## orthorhombic Li2SiO3 [Cmc2_1]
r²SCAN+rVV10 results
energy of formation: -2.8 eV per atom
lab value: formation enthalpy -1649.5 kJ/mol (orthorhombic, 298.15 K)

## Cu32Cd15PdO64 [P1]
r²SCAN+U results
energy of formation: -0.8 eV per atom

## Sc8OsSi7O28 [Cm]
r²SCAN0 results
energy of formation: -3.3 eV per atom

## TaZn2Ga [P4/mmm]
r²SCAN results
energy of formation: -0.2 eV per atom

## cubic Ca6Ag16N [Im-3m]
r²SCAN results
energy of formation: -0.3 eV per atom

## rhombohedral Cs2K7 [R-3m]
r²SCAN results
energy of formation: 0.0 eV per atom

## trigonal LiGdCu2Sb2 [P-3m1]
r²SCAN results
energy of formation: -0.6 eV per atom

## monoclinic CuGe2P3 [Cc]
r²SCAN+rVV10 results
energy of formation: -0.1 eV per atom

## monoclinic U2Pt3Al [C2/m]
r²SCAN results
energy of formation: -0.9 eV per atom

## Zn3MnS4 [P3m1]
r²SCAN+rVV10 results
energy of formation: -1.0 eV per atom

## tetragonal KAuCd3 [I4mm]
r²SCAN results
energy of formation: -0.2 eV per atom

## monoclinic SmCoC2 [Cc]
r²SCAN+rVV10 results
energy of formation: -0.4 eV per atom

## Mg2Zn [Cmcm]
r²SCAN results
energy of formation: 0.0 eV per atom

## tetragonal NbZn3 [I4/mmm]
r²SCAN results
energy of formation: 0.1 eV per atom

## triclinic Ca16N8SF7 [P-1]
HSE results
energy of formation: -1.9 eV per atom

## orthorhombic Tl23Mg4AuCl32 [Cmmm]
HSEsol results
energy of formation: -1.2 eV per atom